DFT results

crystal & system & method & remark & log10 of the barrier-crossing rate in s⁻¹ per vacant site from the gas phase at 200 °C and 1 Torr & log10 of the barrier-crossing rate in s⁻¹ per vacant site from the gas phase at 300 °C and 1 Torr & log10 of the barrier-crossing rate in s⁻¹ per vacant site from the gas phase at 400 °C and 1 Torr & base-10 log of the elementary-step rate constant, in s⁻¹, from the adsorbed initial state at 100 °C & base-10 log of the elementary-step rate constant, in s⁻¹, from the adsorbed initial state at 200 °C & base-10 log of the elementary-step rate constant, in s⁻¹, from the adsorbed initial state at 300 °C \\
\hline
(101)-oriented alpha-cristobalite SiO2 with a silanol number of 4.9 OH/nm2 (all single silanols) & reaction O-Mg(C5H5)* + N2H4 → O-Mg(NHNH2)* + CpH (co-reactant's ligand exchange; following O-H* + MgCp2 → O-Mg(C5H5)* + CpH; the grafted Mg is bonded to one O and one OH of the surface), 1.63 nm² cell & transition-state theory on rev-vdW-DF2//r²SCAN+rVV10 & r2SCAN+rVV10 missed its lab check on barriers; a lower path may exist; the products lie above the transition state & 2.5 & 2.3 & 2.2 & 0.7 & 3.2 & 4.8 \\